{"compound": "AlZnON", "space_group": "Pmc2_1", "method": "r2SCAN+rVV10", "formation energy [eV per atom]": -1.73}
{"compound": "MgCs4Br6", "space_group": "R-3c", "method": "HSE06", "calculated band gap [eV]": 5.21}
{"compound": "La2Zn5Al", "space_group": "Amm2", "method": "r2SCAN+rVV10", "bulk modulus [GPa]": 71}
{"compound": "ordered Mg0.0625Zn1.9375OSe", "space_group": "C2", "method": "r2SCANh", "formation energy [eV per atom]": -1.21}
{"compound": "CsCl2F", "space_group": "P4/mmm", "method": "r2SCAN+rVV10", "volume [Å³ per atom]": 29.5}
{"compound": "Bi2Mo3O12", "space_group": "P21/c", "system": "(010) surface", "method": "r2SCAN", "ionization energy [eV]": 7.84}
{"compound": "BaTa2O6", "space_group": "Pbam", "system": "carriers: electrons", "method": "HSE06", "least vertical distance from the electrons' band to the next, near its edge, in HSE06 without spin-orbit coupling, up to 5 eV [eV]": 0.17}
{"compound": "Ta4Ag2O11", "space_group": "R-3c", "method": "r2SCAN", "depth of the self-trapped hole's level [eV]": 1.73, "hole self-trapping energy [eV]": 0.73, "depth of the level of a hole self-trapped on O [eV]": 0.00}
{"compound": "Ga4Mg7", "space_group": "P-6m2", "method": "r2SCAN", "volume [Å³ per atom]": 20.0}
{"compound": "AgBa6Na23", "space_group": "Fm-3m", "method": "r2SCAN", "formation energy [eV per atom]": -0.04}
{"compound": "GaY2Se", "space_group": "P6_3/mmc", "method": "r2SCAN+rVV10", "formation energy [eV per atom]": -1.30}
{"compound": "(102) arsenopyrite-type IrN2 surface", "method": "r2SCAN", "surface energy [J/m²]": 2.14}
{"compound": "TlPt", "space_group": "P6/mmm", "method": "r2SCAN+rVV10", "magnetic moment [μB per atom]": 0.00}
{"compound": "ordered HoTe0.25Se0.75", "space_group": "P6_3/mmc", "method": "r2SCAN", "elongation of the equilibrium shape": 1.03, "flatness of the equilibrium shape": 1, "mean surface energy of the equilibrium shape [J/m²]": 0.77, "formation energy of a 5 nm particle [eV per atom]": -1.713, "sphericity of the equilibrium shape": 0.94, "share of the equilibrium shape on {0001} [%]": 3.7}
{"compound": "(411) AgCu8 surface", "space_group": "I4/mmm", "method": "r2SCAN", "surface energy [J/m²]": 1.57}
{"compound": "InIr2Sc", "space_group": "P4/mmm", "method": "r2SCAN", "density [g/cm³]": 13.69, "energy above competing phases [meV/atom]": -17, "cohesive energy [eV/atom]": 5.90, "states at Fermi level [per eV per atom]": 0.19}